{"formula": "Ba3HfTi2O9", "sg": "Amm2", "case": "-1.2% uniaxial strain along [001]", "xc": "SevenNet-l3i5+D3(BJ) (machine-learned potential)", "volume [Å³ per atom]": 13.6}
{"formula": "Co₃Ru₃TiTa", "sg": "P4mm, No. 99", "case": "-3% biaxial strain in the (001) plane", "xc": "r2SCAN", "lattice constant a [Å]": 3.612, "lattice constant c [Å]": 7.727, "density [g/cm³]": 11.67, "mean distance to the nearest neighbour [Å]": 2.545, "shortest distance from Co to its first shell of neighbours [Å]": 2.529, "longest distance from Co to its first shell of neighbours [Å]": 2.683}